DFT results

Compound & Space group & Theory & Result \\
\hline
Y2Cr4Ga3N3 & C2/c & r2SCAN & hole effective mass along the b axis 1.1 mₑ; hole mass 14° off the a-axis 1.7 mₑ; m* of holes at 14° from the normal to (001) 3.5 mₑ \\
Ca2B5O9Cl·H2O & Cc & r2SCAN & hole effective mass along a direction 8° from [10$\bar{1}$] 4.9 mₑ; hole effective mass along the b axis 20 mₑ; hole mass 21° off the a-axis 27 mₑ \\
orthorhombic (HBr)$_2$(HI) & Cmc2$_1$, orthorhombic & r2SCAN+rVV10 & effective mass of holes in the c direction 0.49 mₑ; hole effective mass along the b axis 0.53 mₑ \\
CuH10C10P2O2I & C2 & r2SCAN+rVV10 & effective mass of holes in the c direction 0.54 mₑ; hole effective mass along the b axis 14 mₑ \\
triclinic C$_{12}$H$_{19}$CuN$_5$O$_2$S & P$\bar{1}$, triclinic & r2SCAN+rVV10 & hole effective mass at 3° from the normal to the ac plane 35 mₑ \\
α-NaMnO2 & C2/m & r2SCAN+U & hole mass 2° off the a-axis 1.9 mₑ; hole effective mass along the b axis 2.8 mₑ; m* of holes at 2° from the normal to (001) 29 mₑ \\
monoclinic C$_4$H$_{10}$Cl$_4$NbS$_2$ & P2$_1$, monoclinic & r2SCAN+rVV10 & effective mass of holes in the c direction 13 mₑ \\
hexagonal Ga$_4$TeSe$_3$ & P6$_3$mc, hexagonal & r2SCAN+rVV10 & hole effective mass in the ab plane 1.0 mₑ; effective mass of holes in the c direction 0.17 mₑ \\